NbSiC2 [P3m1], neutral Nb vacancy (site 1 of 3), 48-atom cell, from the pure elements by r2SCAN (remark: doubtful: it includes the strain energy of another functional's geometry) → formation enthalpy 4.05 eV
tetragonal WSi2 [I4/mmm], neutral Si-on-W antisite, 27-atom cell, Si-rich by MACE-MPA-0 (machine-learned potential) → formation enthalpy 3.08 eV
LaYH6O6 [P-6], neutral Li interstitial, 28-atom cell, from the pure elements by SevenNet-l3i5 (machine-learned potential) → formation enthalpy -0.04 eV
Y2TaNbO8 [C2], neutral oxygen vacancy (site 1 of 4), pure-element reservoirs, 24-atom supercell by SCAN (remark: doubtful: it includes the strain energy of another functional's geometry) → formation enthalpy 6.08 eV
TiNbMoSi6 [P2], neutral Mo-on-Ti antisite, 36-atom cell, from the pure elements by PET-OMat-S (machine-learned potential) → formation enthalpy 0.35 eV
RhPt [R-3m], neutral Pt vacancy, 32-atom cell, Rh-rich by PET-OMat-S (machine-learned potential) → formation enthalpy 1.16 eV
Pt4GeSi3 [Pm], neutral Si-on-Pt antisite (site 4 of 4), 32-atom cell, from the pure elements by PBE (remark: doubtful: it includes the strain energy of another functional's geometry) → formation enthalpy 2.92 eV
ordered Ge0.5Si2.5N4 [I-4], neutral nitrogen vacancy (next to 1 Ge and 2 Si), pure-element reservoirs, 28-atom supercell by PBE (remark: doubtful) → formation enthalpy 3.96 eV
BaTaS3 [P63/mmc], neutral sulfur vacancy, pure-element reservoirs, 30-atom supercell by PBE → formation enthalpy 2.94 eV
HfZrSe4, neutral Zr vacancy in a sheet, 24-atom cell, from the pure elements by r2SCAN (remark: doubtful: the cell's symmetry or starting geometry may have kept it from a lower structure) → formation enthalpy 8.15 eV
Hf7TiC4N4 [Pmm2], neutral carbon vacancy (next to 4 Hf and 2 Ti), pure-element reservoirs, 32-atom supercell by PBE → formation enthalpy 1.86 eV
Ti2GeSiO8 [C2], neutral O vacancy (site 1 of 4), 24-atom cell, from the pure elements by r2SCAN → formation enthalpy 3.87 eV
SnGeSi2C4 [Pm], neutral germanium antisite on the tin site, pure-element reservoirs, 32-atom supercell by PBEsol → formation enthalpy -1.36 eV
SiGe2 [P3m1], neutral Ge vacancy (site 8 of 8), 36-atom cell, Ge-rich by PBEsol (remark: doubtful) → formation enthalpy 2.23 eV
Mg3Zn5S4Se4 [Pm], neutral zinc vacancy (site 4 of 5), pure-element reservoirs, 32-atom supercell by PBEsol → formation enthalpy 3.88 eV
InGaAlSb3 [P3m1], neutral interstitial fluorine, pure-element reservoirs, 24-atom supercell by PBE → formation enthalpy -2.48 eV